Computed values

Pd8Mo (I4/mmm, no. 139), (001) biaxial strain, ε = -1.5% / HSE06 hybrid DFT / strain energy 4.862 meV atom⁻¹ / average in-plane stress (tensile positive) -3.687 GPa
Ge6SnSi3C6 (Pm, no. 6), (001) in-plane biaxial strain of +2%, no out-of-plane cell relaxation / DFT (PBEsol) (remark: doubtful: two programs disagree under PBEsol) / strain energy 12.26 meV atom⁻¹
Ag7Ge (Fm-3m, no. 225), (001) in-plane biaxial strain of +1%, no out-of-plane cell relaxation / GFN1-xTB (tight binding) / strain energy 2.484 meV atom⁻¹ / average in-plane stress (tensile positive) 2.055 GPa
In6AlP5Sb2 (R3m), +1.2% biaxial strain in the (0001) plane / MS-B86bl / strain energy 3.036 meV atom⁻¹ / average in-plane stress (tensile positive) 1.357 GPa
Cu7Rh (Fm-3m, no. 225), (001) biaxial strain, ε = -2% / PET-MAD-S 1.6 (machine-learned potential) / strain energy 5.475 meV atom⁻¹ / average in-plane stress (tensile positive) -4.028 GPa
Sc2SrS3O (Cmc21, no. 36), (001) biaxial strain, ε = +0.75% / r2SCAN meta-GGA / strain energy 0.764 meV atom⁻¹ / average in-plane stress (tensile positive) 0.922 GPa
ZnHg3S2Te2 (P3m1, no. 156), (0001) biaxial strain, ε = +1.2% / vdW-DF2 / strain energy 2.081 meV atom⁻¹ / average in-plane stress (tensile positive) 0.791 GPa
C4H20Cl6Ir2O6 (P-1, no. 2), (001) biaxial strain, ε = -0.8% / rVV10 / strain energy 0.156 meV atom⁻¹ / average in-plane stress (tensile positive) -0.223 GPa
FeMgLiO3 (Imm2, no. 44), uniaxially strained by +0.75% along [001] / rigid-ion Morse (force field) / strain energy 0.353 meV atom⁻¹ / uniaxial stress σ (positive in tension) 1.734 GPa
silicon (Pm-3m, no. 221), (001) biaxial strain, ε = +0.75% / optB88-vdW (remark: doubtful: the k-mesh, or the interpolation on it, may be too coarse) / strain energy 1.521 meV atom⁻¹ / average in-plane stress (tensile positive) 1.633 GPa
anatase (titanium dioxide), (001) biaxial strain, ε = -2% / PET-OMat-S (machine-learned potential) / strain energy 7.917 meV atom⁻¹ / average in-plane stress (tensile positive) -5.146 GPa
Ti3IrCo2 (P-3m1), +3% uniaxial strain along [1-100] / MACE-MPA-0 (machine-learned potential) / strain energy 4.360 meV atom⁻¹ / uniaxial stress σ (positive in tension) 3.322 GPa
In3AgHf4 (I4/mmm, no. 139), (100) biaxial strain, ε = +2% / PET-OMat-S (machine-learned potential) / strain energy 5.244 meV atom⁻¹ / average in-plane stress (tensile positive) 1.923 GPa
CaCd2P2 (P-3m1), +2% biaxial strain in the (0001) plane / DFT (PBEsol) / strain energy 7.107 meV atom⁻¹ / average in-plane stress (tensile positive) 2.717 GPa
MoRh8 (I4/mmm), -3% biaxial strain in the (001) plane, other dimensions held / PET-OMAD-S (machine-learned potential) / strain energy 53.55 meV atom⁻¹ / average in-plane stress (tensile positive) -23.25 GPa
Hg2Cd5STe6 (Cm, no. 8), (001) biaxial strain, ε = +2.4% / r2SCAN meta-GGA / strain energy 5.729 meV atom⁻¹ / average in-plane stress (tensile positive) 1.176 GPa
magnesium orthotitanate (Imma, no. 74), (010) in-plane biaxial strain of -2.4%, no out-of-plane cell relaxation / HSE06 hybrid DFT (remark: doubtful: two programs disagree under PBEsol) / strain energy 15.17 meV atom⁻¹
Ge4Sn4S2Te5Se (P2/m, no. 10), (001) biaxial strain, ε = -1.5% / DFT (PBEsol) / strain energy 3.149 meV atom⁻¹ / average in-plane stress (tensile positive) -1.275 GPa
LiNbO3-type zinc metatitanate, +0.75% [0001]/[1-100] shear strain / rigid-ion Morse (force field) / strain energy 0.168 meV atom⁻¹ / tangential stress 0.713 GPa
cinnabar (mercury sulfide) (P3221, no. 154), (11-20) biaxial strain, ε = -0.75% / r2SCAN+D3(BJ) / strain energy 0.500 meV atom⁻¹ / average in-plane stress (tensile positive) -0.399 GPa
CdCN2 (R-3m), +3.6% shear strain between [11-20] and [0001] / MACE-MPA-0 (machine-learned potential) / strain energy 0.950 meV atom⁻¹ / tangential stress 0.612 GPa
Al2PAs (Pmn21, no. 31), uniaxially strained by -1.2% along [010] / GFN1-xTB (tight binding) / strain energy 0.884 meV atom⁻¹ / uniaxial stress σ (positive in tension) -1.094 GPa
rhombohedral lanthanum cobaltite, (0001) biaxial strain, ε = +1% / MS2 / strain energy 2.187 meV atom⁻¹ / average in-plane stress (tensile positive) 3.579 GPa
tungsten trisulfide (Pm-3m, no. 221), +1% axial strain along [111] at fixed cross-section / DFT-LDA / strain energy 1.092 meV atom⁻¹ / uniaxial stress σ (positive in tension) 1.431 GPa